Calculated properties

Q: What does r2SCAN+rVV10 give for triclinic C20H17GeN (space group P-1, triclinic)?
A: The energy separation between the two highest valence bands is 0.01 eV.

Task: estimate the r2SCAN+rVV10 result for C13H13NO3S (space group P-1).
Answer: energy separation between the two highest valence bands 0.02 eV